First-principles data

r2SCAN run on tetragonal Pr2ZrTiAs2 (P-4m2, tetragonal) finished: ρ = 6.79 g/cm^3, formation energy ΔEcp relative to the most competing phases = 79 meV per atom, total density of states (TDOS) at EF = 0.37 per eV per atom
r2SCAN run on tetragonal Fe2CoPtN (P4/mmm, tetragonal) finished: ρ = 11.19 g/cm^3, formation energy ΔEcp relative to the most competing phases = 22 meV per atom, cohesive energy = 5.11 eV atom⁻¹, total density of states (TDOS) at EF = 0.55 per eV per atom
r2SCAN run on tetragonal CuCl (I41/a, tetragonal) finished: ρ = 4.09 g/cm^3, cohesive energy = 3.14 eV atom⁻¹; vs experimental value: CuCl (F-43m): cohesive energy = 3.16 eV per atom (heats of formation); CuCl (cubic, F-43m): density = 4.14 g/cm³ (298 K)
r2SCAN run on orthorhombic Li3NbO4 (Pmn21, orthorhombic) finished: ρ = 3.31 g/cm^3, formation energy ΔEcp relative to the most competing phases = 21 meV per atom, cohesive energy = 5.42 eV atom⁻¹
PBE run on orthorhombic V3RuP4 (Cmce, orthorhombic) finished: ρ = 5.82 g/cm^3, formation energy ΔEcp relative to the most competing phases = 40 meV per atom, cohesive energy = 5.35 eV atom⁻¹, total density of states (TDOS) at EF = 0.54 per eV per atom
r2SCAN+rVV10 run on trigonal Tl2SiTeO6 (P-31c, trigonal) finished: ρ = 6.91 g/cm^3, cohesive energy = 4.54 eV atom⁻¹
r2SCAN+D4 run on trigonal Sb6Te7Se2 (P-3m1, trigonal) finished: ρ = 6.23 g/cm^3, formation energy ΔEcp relative to the most competing phases = 23 meV per atom, total density of states (TDOS) at EF = 0.01 per eV per atom
PBE run on monoclinic K2LiVO4 (C2, monoclinic) finished: ρ = 1.86 g/cm^3, formation energy ΔEcp relative to the most competing phases = 53 meV per atom, cohesive energy = 4.87 eV atom⁻¹
r2SCAN+rVV10 run on Y2Te3 (Cmcm), no spin finished: ρ = 5.84 g/cm^3, cohesive energy = 4.87 eV atom⁻¹
r2SCAN run on orthorhombic EuMgF4 (Cmc21, orthorhombic) finished: ρ = 5.25 g/cm^3, formation energy ΔEcp relative to the most competing phases = 19 meV per atom, cohesive energy = 5.18 eV atom⁻¹; vs experimental value: EuMgF4 (Cmcm): density = 5.21 g/cm³ (X-ray density, X-ray powder diffraction)
r2SCAN run on TlAgF6 (P-1) finished: ρ = 5.84 g/cm^3, formation energy ΔEcp relative to the most competing phases = 39 meV per atom, cohesive energy = 2.82 eV atom⁻¹
r2SCAN+rVV10 run on K3AlTe3 (P21/c) finished: ρ = 3.39 g/cm^3, formation energy ΔEcp relative to the most competing phases = -51 meV per atom, cohesive energy = 3.12 eV atom⁻¹
r2SCAN+rVV10 run on orthorhombic Mn2PtAl2 (Cmmm, orthorhombic) finished: ρ = 8.38 g/cm^3, cohesive energy = 4.69 eV atom⁻¹, total density of states (TDOS) at EF = 0.423 per eV per atom
r2SCAN+rVV10 run on cubic Cs3SbS4 (I-43m, cubic) finished: ρ = 3.72 g/cm^3, formation energy ΔEcp relative to the most competing phases = 52 meV per atom, cohesive energy = 3.26 eV atom⁻¹
r2SCAN run on rhombohedral ScNbN2 (R3m, rhombohedral) finished: ρ = 6.28 g/cm^3, formation energy ΔEcp relative to the most competing phases = 109 meV per atom, cohesive energy = 6.77 eV atom⁻¹
r2SCAN+U run on monoclinic K2Mn2V9O17 (P21/m, monoclinic) finished: ρ = 4.16 g/cm^3, formation energy ΔEcp relative to the most competing phases = 29 meV per atom